| Compound | Space group | System | Functional | Remark | Result |
|---|---|---|---|---|---|
| amorphous multicomponent oxide with In, Ga and Zn cations in a mole ratio of 1:4:1 | - | Ga atom (neighbours O at 1.82, 1.86, 1.91 and 1.94 Å; nearest metal Ga at 3.03 Å; 3.27 Å from the defect) at interstitial H (charge +1; as a hydroxyl; nearest metals Ga at 2.4 Å, Ga at 2.4 Å, Ga at 2.8 Å, Zn at 2.9 Å and Ga at 3.0 Å) | HSE06 on r²SCAN geometries | such values missed their lab check; a learned potential made the glass | ⁷¹Ga NMR quadrupolar coupling parameter C_Q 19.4 MHz; quadrupole asymmetry parameter η 0.22 |
| alpha-Al2O3 | R-3c | La on Al's site next to a vacancy of O, charge +1, spin 1/2, about C1 symmetry, nucleus: Al with 5 O at 1.78 to 2.00 Å, 2.94 Å from the atom with the most spin | DFT-HSE06 | the isotropic part lacks core polarization | ²⁷Al Fermi contact coupling A_iso 83.7 MHz; b(²⁷Al) = (A_∥ − A_iso)/2 10.6 MHz |
| zinc-blende GaAs | F-43m | Ga on As's site next to N on As's site, charge -2, Cs symmetry | RPBE at r²SCAN's lattice | - | ⟨d(N–Ga)⟩ (defect N, 3 neighbors, 64-site cell, 1 k-point) 2.065 angstrom |
| oxygen vacancy near the interface of germanium (111) with GeO2 | - | 3.0 Å deep in the a-GeO2 layer measured from interface 1, bonded to 2 Ge | TASK | one site in one model; one charge is only metastable; not converged with the cell's size; the same calculation in HSE06 missed its lab check | defect level (+2/+1) above E_V of germanium -0.43 eV; defect level (+2/0) above E_V of germanium -1.34 eV |
| layered hexagonal (held flat) Zn0.67Mg0.33O with uncompensated vacancies on 4.17% of the O sites | - | no applied stress, one SQS realization with cell contents Zn32Mg16O46 | HSE06 on r²SCAN+rVV10 geometries | not checked against measurements | valence band offset relative to the wurtzite phase (anion-aligned) 0.90 eV; CBM offset from the wurtzite phase with alignment at the anions 0.14 eV |
| In-Zn-O in the amorphous phase (In:Zn at. ratio 5:1) | - | O atom (bonded to 4 In; 2.98 Å from the defect) at an O vacancy holding two H (charge +2; as one H on metal and a hydroxyl; the missing O was bonded to 3 In; nearest metals In at 2.0 Å, In at 2.3 Å, In at 2.7 Å, Zn at 2.8 Å and In at 3.5 Å) | HSE06 on r²SCAN geometries | such values missed their lab check; a learned potential made the glass | electric quadrupole coupling constant C_Q of the O-17 nucleus 2.04 MHz |
| wet-chemical scission of the organosilicate low-k model compound Si(CH3)(OH)2–OSi(OH)3 at its Si–O bond by HF2⁻ plus NH4⁺ in aqueous medium | - | 3 additional explicit water molecules, 1 M preassociated etchant, associative pathway | ωB97M-V/C-PCM//B3LYP-D4 | this method missed its lab check | free energy of activation ΔG_act (25 °C, max. rise from reactants or any prior minimum) 61.0 kJ/mol; log10(k_Eyring/s⁻¹) per bond at 25 °C with 1 mol/L pre-associated etchant 2.1 |
| SnS2 (tin(IV) sulfide) | P-3m1 | 1T polytype, pulled in tension in the [10-10] direction, other stresses relaxed | r²SCAN+rVV10 | past the first instability in r2SCAN+rVV10 | frequency of the softest non-translational phonon mode in a small supercell under 15% tensile strain (negative values denote imaginary modes) -1.94 THz |
| TiTaN2 | I41/amd | Be migration by the vacancy mechanism, an ordered alloy, on N's site, paired with a vacancy of N | DFT-r2SCAN | not checked against measurements | impurity–vacancy binding energy (positive if attractive) 0.09 eV |
| c-boron nitride | - | Mg–Si complex (Mg_{B}–Si_{B}), charge +1, spin 1/2, about Cs symmetry, nucleus: B with 4 N at 1.55 to 1.57 Å, 2.7 Å from the atom with the most spin | DD-PBE0 on HSE06 geometries | - | isotropic ¹¹B hyperfine coupling constant -4.26 MHz; axial part b of the boron-11 hyperfine tensor (where A∥ = a + 2b) 0.66 MHz; boron-11 quadrupole coupling constant (QCC) -0.21 MHz; Voronoi atomic spin population ρ -0.003 electrons |
| reaction Rh(EtCp)(cod)* → Rh(cyclo[CH2CH2CHCHCH2CHCHCH])(EtCp)* + H* on Rh(211) precovered with 7.9 O per nm² | - | 1.78 nm² cell, cod: 1,5-cyclooctadiene | rev-vdW-DF2 | the layer rearranges into a higher form than its reference, and a lower one may exist | TS C···H distance (bond cleavage) 1.68 angstrom; absolute value of the transition-state imaginary frequency, frozen slab 796 cm⁻¹; net Bader charge of the adsorbate at the transition state 0.50 e; ZPE correction to the forward barrier -0.22 eV |
| pristine Cu2O(111) | - | S atom (bonded to H and C, and to Cu of the surface) of intact adsorbed EtSH, adsorbed at a surface density of 0.81 × 10¹⁴ per cm² | r²SCAN on r²SCAN+rVV10 geometries | another termination may be more stable; the surface is metastable, as it has a lower form | ground-state QTAIM charge of S 0.01 e |
| amorphous multicomponent oxide with In, Ga and Zn cations in a mole ratio of 3:1:2 | - | O atom (neighbours Zn at 1.95 Å (which has 4 O), Ga at 1.96 Å (5 O), Zn at 1.97 Å (4 O), Zn at 2.07 Å (4 O)), pristine, quenched model 7, 1 eV broadening, energies calibrated against the measured ZnO peak | LAK with a full core hole on r²SCAN geometries | not checked against measurements; a learned potential made the glass | O K-edge XAS peak cross-section (1st of 4 peaks) 1.23 Mb; O K-edge XANES peak height (absolute cross section, 2nd of 4 peaks) 0.76 Mb; σ_peak (O K-edge XAS, peak 3 of 4) 0.50 Mb; O K-edge NEXAFS peak height (absolute cross section, 4th of 4 peaks) 0.41 Mb |
| initially bare diamond(100), with symmetric dimers (2×1), after adsorbing 7.9 HF per nm² | - | periodic surface cell, 1.01 nm² in area | r²SCAN+rVV10 | r2SCAN+rVV10's magnetism here may be an artefact | mean Bader charge of added H bonded to 1 C 0.08 e; mean length of the H-C bonds formed by added H with C coordination number 1 1.088 angstrom |
| Ga-Zn-O in the amorphous phase (Ga:Zn at. ratio 1:2) | - | O atom (bonded to 2 Ga and 2 Zn; 2.74 Å from the defect) at an O vacancy holding two H (charge +2; as one H on metal and a hydroxyl; the missing O was bonded to 2 Ga and 1 Zn; nearest metals Ga at 1.9 Å, Ga at 1.9 Å, Ga at 2.9 Å, Zn at 3.0 Å and Zn at 3.3 Å) | HSE06 on r²SCAN geometries | such values missed their lab check; a learned potential made the glass | electric quadrupole coupling constant C_Q of the O-17 nucleus 2.23 MHz |
| rhombohedral LaAlO3 | R-3c | Sb on Al's site, net spin 1 μB at charge +1 and 0 μB at charge 0 | HISS | one charge is never the lowest (negative U); such barriers missed their lab check, and real ones can be far lower | classical barrier to electron trapping by the defect in charge state +1, from configuration-coordinate curves 0.03 eV; Marcus activation energy for electron capture by the defect in charge state +1 0.00 eV; classical activation energy for hole capture at charge 0, from the CC diagram 2.00 eV; hole capture barrier from Marcus theory (initial charge state 0) 0.94 eV |
| bare β-Si3N4(0001) slab | - | etch step PF3(g) → F (on 1 Si) + PF2 (on 1 N and 1 Si) (PF3 breaking its P-F bond), simulation box with 1.50 nm² in-plane area | RPBE//r²SCAN+rVV10 | not checked against measurements; a barrierless path may exist; the path starts from an adduct; the saddle covers only a later part of the step; the surface is metastable, as it has a lower form | E_a (from the adsorbed state) 0.10 eV; barrier height relative to the separated reactants -0.64 eV |
| an extra N atom in amorphous W2C | - | in one cell, at the most stable site, with nearby atoms W 1.99, W 2.00, W 2.01, W 2.15, W 2.22 Å away | DFT-r2SCAN | a most stable site has a host atom moved to another place, and a lower one may have been missed; a learned potential made the glass | ν_min of the three N modes (host fixed) 477 cm⁻¹; vibrational wavenumber of N in the frozen host (intermediate of three modes) 596 cm⁻¹; highest of the three N vibrational frequencies with host atoms fixed 799 cm⁻¹ |
| slab model of the orthorhombic Pca21 HfO2 (111) surface (free-standing, 6 cation layers) | - | P along c, adsorption of 1 OH⁻ on the P+ surface and 1 H⁺ on the P− surface per 45 Å² | r²SCAN+rVV10 | not checked against measurements | mean bond length ⟨d⟩ between OH and its 2 cation neighbours on the face with negative bound charge 2.19 angstrom; average Bader charge of OH coordinated to 2 cations on the negatively polarized surface -0.70 e |
| short-circuited NiSi2(111)/Ga0.67Sc0.33N(0001)/NiSi2(111) capacitor with a wurtzite film and Si-terminated electrodes | - | 8 cation planes, ordered alloy with zigzag chains of the minority cation, fluorite-type NiSi2 strained to the film, abrupt single-domain model | r²SCAN+rVV10 | not checked against measurements | lower principal misfit strain in the electrode fitted to the film (+ tensile, − compressive) -1.4 %; first principal strain ε_1 of the electrode lattice-matched to the film (tension positive) -1.3 % |
| nitrided SiO2/4H-SiC (polar faces) | - | Si atom (bonded to 2 O at 1.64 to 1.66 Å, 1 N at 1.80 Å and 1 Si at 2.58 Å; 1.5 Å from the defect's centre; 2.6 Å into the amorphous SiO2 from the interface at the Si face (0001) of 4H-SiC) at an O vacancy (charge 0; 3.9 Å into the amorphous SiO2 from the interface at the Si face (0001) of 4H-SiC) in a stack | PBEsol ΔSCF on HSE06 geometries | atoms' shifts narrowly missed their lab check; one small model of the interface; the frozen core made Si's shifts 12% too large in test molecules; includes this model's interface dipole | Si 2p core-level shift (CLS) referenced to the average binding energy inside the 4H-SiC with the defect absent 1.40 eV; initial-state Si 2p CLS vs. the mean line of the defect-free 4H-SiC interior 0.94 eV; core-hole screening component of the silicon 2p XPS shift from the mean peak position inside the 4H-SiC without the defect 0.46 eV |
| AlSb (aluminum antimonide) | F-43m | Si_Sb substitutional defect at a 30° Shockley partial with Al core, Burgers vector 1/6⟨112⟩, line along ⟨110⟩, glide plane (111), core structure: glide set, with its core atoms paired along the line, one defect per 17.5 Å of line | HSE06 on r²SCAN geometries | not checked against measurements | ground-state charge of the core-segregated defect with E_F at the middle of the band gap -1 e; equilibrium charge state q in the bulk for E_F = E_VBM + E_g/2 -1 e |
| single Ir adatom supported on a MoTe2 monolayer sheet | - | - | rev-vdW-DF2 | the same calculation in r2SCAN+rVV10 missed its lab check on metal adatoms | energy of adsorption from the free atom (negative for stable adsorption) -3.658 eV |
| Mo | Im-3m | ordered alloy with Ir on 1 of 16 Mo sites, neutral Mo15Ir cell of symmetry Pm-3m, in tension along [100], other stresses relaxed | DFT-PBEsol | not checked against measurements; earlier instabilities weren't tested | ideal tensile strength σ_ideal at the first Cauchy stress maximum 23.5 GPa; engineering strain at the peak of the tensile stress–strain curve 11.2 %; relative change in ideal tensile strength (ITS) compared with the undoped material -22.1 % |